First-principles data

A complex of C substituting for O and Zn substituting for Al in sapphire (aluminum oxide) (charge +2, spin 1/2, about C1 symmetry, nucleus: O with 1 C at 1.41 Å and 2 Al at 1.88 to 1.98 Å, 1.41 Å from the atom with the most spin) was studied in hybrid DFT (HSE06), where its Np↑ − Np↓ in the atom's PAW sphere equals 0.057 electrons.
Within hybrid DFT (HSE06), a complex of Y substituting for Hf and Y substituting for Hf in hafnia (HfO₂) (No. 29) (charge -1, spin 1/2, about C1 symmetry, nucleus: O with 2 Hf at 2.05 to 2.09 Å and 2 Y at 2.19 to 3.02 Å, 2.67 Å from the atom with the most spin) (remark: this charge is never the stable one; the electron may be partly the host's own) is found to have a Np↑ − Np↓ in the atom's PAW sphere of 0.047 electrons.